We ran LDA on Ga-site Cd (Cd_Ga) (site 2 of 4) in In4Ga4N7As (space group #6) (x_Cd = 25%) and found that its density of states within about 0.4 eV of the Fermi level is 0.107 states/eV per atom.

When Sc2SbSe (space group #62) is calculated with r2SCAN+SOC, the density of states within about 0.4 eV of the Fermi level is 0.491 states/eV per atom.

We ran HSE06 on Rh2NiAl3 (space group P4/mmm) and found that its density of states within about 0.4 eV of the Fermi level is 0.268 states/eV per atom.

We ran PBEsol on a neutral Hf vacancy (15-fold site) in Hf3Co (space group Cmcm) (24-atom cell) and found that its density of states within about 0.4 eV of the Fermi level is 1.104 states/eV per atom.